First-principles data

When an O atom (neighbours Ga at 1.83 Å (which has 4 O), Ga at 1.87 Å (3 O), Zn at 1.90 Å (4 O); 3.48 Å from the defect) at an O vacancy (charge 0; the missing O was bonded to 3 In and 1 Ga; nearest metals In at 1.5 Å, Ga at 1.8 Å, In at 2.6 Å, In at 2.7 Å and Ga at 3.2 Å) in a-InGaZnO₄ (low density, 5.53 g/cc) (1 eV smearing, energy calibration from the experimental ZnO peak position) is calculated with r2SCAN with a full core hole (remark: not checked against measurements; a learned potential made the glass; includes a lasting rearrangement of the glass), the maximum cross-section σ_max of the 1st of 3 O K-edge absorption peaks is 1.05 Mb, the O K-edge absorption cross section at the 2nd of 3 peaks is 1.08 Mb and the σ_abs at the 3rd of 3 O K-edge peaks is 0.44 Mb.